At the PBE level, a Sn atom occupying an Al lattice site (site 3 of 3) in GaAl3B2N6 (Cm, #8) (on 1 of 9 sublattice sites) (remark: doubtful: it includes the strain energy of another functional's geometry) shows a ΔE_sub of 5.83 eV.

At the optB88-vdW level, a Nb atom occupying a Mo lattice site in Li2HfMoO6 (lithium hafnium molybdenum oxide) (R3, #146) (on 1 of 4 sublattice sites) (remark: doubtful: it includes the strain energy of another functional's geometry) shows a ΔE_sub of -0.59 eV.

At the MACE-MPA-0 (machine-learned potential) level, an Al atom occupying a C lattice site (site 1 of 2) in CSi3 (P3m1, #156) (on 1 of 8 sublattice sites) shows a ΔE_sub of 1.65 eV.

According to PBEsol, Cl substituting for Se in Cd4SeTe3 (Pmm2) (1 in 4) has a ΔE_sub of 0.52 eV.

According to MACE-MPA-0 (machine-learned potential), C substituting for N in Sr2NCl (R-3m) (1 in 7) has a ΔE_sub of 3.01 eV.

At the r2SCAN level, Sn substituting for As (3-fold site) in ReFeAs (P-62m) (1 in 9) (remark: doubtful: it includes the strain energy of another functional's geometry) shows a ΔE_sub of 1.96 eV.

According to MACE-MPA-0 (machine-learned potential), a Bi atom occupying a Te lattice site in CdTe (cadmium telluride) (P3m1, #156) (on 1 of 18 sublattice sites) has a ΔE_sub of 1.36 eV.

At the PBEsol level, an Al atom occupying a Cd lattice site in ZnCdGeSiO6 (R3, #146) (on 1 of 4 sublattice sites) shows a ΔE_sub of -1.77 eV.

At the PBE level, a Sn atom occupying an As lattice site (site 3 of 4) in Ga5PAs4 (Cm, #8) (on 1 of 12 sublattice sites) (remark: doubtful: it includes the strain energy of another functional's geometry) shows a ΔE_sub of 1.49 eV.

At the r2SCAN level, a Cd atom occupying a Na lattice site in NaSn5 intermetallic (P-42_1m, #113) (on 1 of 4 sublattice sites) shows a ΔE_sub of 1.28 eV.

According to PET-MAD-S 1.6 (machine-learned potential), a Ga atom occupying a P lattice site in Pt5InP (platinum indium phosphide) (P4/mmm, #123) (on 1 of 4 sublattice sites) has a ΔE_sub of 0.12 eV.

According to r2SCAN, a Zr atom occupying a Ti lattice site in TiNbSi4 (titanium niobium silicide) (F222, #22) (on 1 of 6 sublattice sites) has a ΔE_sub of 0.18 eV.

According to SevenNet-l3i5 (machine-learned potential), a Cu atom occupying a Ta lattice site in Be2Ta intermetallic (Fd-3m, #227) (on 1 of 8 sublattice sites) has a ΔE_sub of -0.07 eV.

At the PBEsol level, a C atom occupying a N lattice site (site 3 of 4) in alpha-Si3N4 (P31c, #159) (on 1 of 16 sublattice sites) (remark: doubtful: it includes the strain energy of another functional's geometry) shows a ΔE_sub of 3.94 eV.

At the r2SCAN level, Si substituting for Ga (site 2 of 3) in Ga3AlO6 (Cm) (1 in 9) (remark: doubtful: it includes the strain energy of another functional's geometry) shows a ΔE_sub of -0.13 eV.

According to PBEsol, a Bi atom occupying a Sb lattice site in Th2SbN2 (I4/mmm, #139) ((001)-oriented, in-plane biaxial strain of -2%, 1 of 5 sites doped) has a ΔE_sub of 0.11 eV.

According to PBEsol, an O atom occupying a C lattice site (site 1 of 5) in Hf3Ta3BC5 (P1, #1) (on 1 of 15 sublattice sites) (remark: doubtful) has a ΔE_sub of -2.82 eV.

According to PET-OMAD-S (machine-learned potential), an As atom occupying a Te lattice site (site 1 of 4) in BiSb3Se2Te4 (Cm, #8) (on 1 of 12 sublattice sites) (remark: doubtful: it includes the strain energy of another functional's geometry) has a ΔE_sub of 0.58 eV.

According to r2SCAN, a P atom occupying an O lattice site (next to 1 Ir) in Ba2IrO4 (barium iridium oxide) (I4/mmm, #139) (on 1 of 20 sublattice sites) has a ΔE_sub of 4.92 eV.

At the PET-OMat-S (machine-learned potential) level, a Mn atom occupying a Mg lattice site in CaMg4Y intermetallic (F-43m, #216) (on 1 of 16 sublattice sites) shows a ΔE_sub of 0.75 eV.

According to LDA, a Sb atom occupying a Si lattice site in Zn2SiO4 (I-42d, #122) (on 1 of 4 sublattice sites) (remark: doubtful: it includes the strain energy of another functional's geometry) has a ΔE_sub of 6.79 eV.

At the MACE-MPA-0 (machine-learned potential) level, an O atom occupying a N lattice site (site 4 of 4) in HfZr5N6 (hafnium zirconium nitride) (Pmmm, #47) (on 1 of 12 sublattice sites) shows a ΔE_sub of -1.55 eV.

At the PET-OMAD-S (machine-learned potential) level, Hf substituting for Ti in C54 TiSi2 (Fddd) (1 in 12) shows a ΔE_sub of 0.41 eV.

At the PBE+D3(BJ) level, Al substituting for Zn in Mg3Zn2O5 (R-3m) (1 in 8) (remark: doubtful: it includes the strain energy of another functional's geometry) shows a ΔE_sub of -1.36 eV.